DFT results

We ran LAK ΔSCF on r²SCAN geometries on an O atom (neighbours Ga at 1.89 Å (which has 5 O), In at 2.17 Å (6 O), In at 2.24 Å (6 O), In at 2.36 Å (6 O)) in amorphous InGaZnO4 (cooled at 3 K/ps) (defect-free, quenched sample 4) (remark: not checked against measurements; a learned potential made the glass) and found that its ΔEB(O 1s) with respect to the pristine-film O average is 0.07 eV. We ran HSE06-D3//r²SCAN+rVV10 on aniline adsorbed on α-cristobalite SiO2(101) with 4.9 F per nm² (coverage 0.61 per nm², intact) (remark: not checked against measurements) and found that its energy of adsorption, negative when adsorption is favorable is -0.51 eV.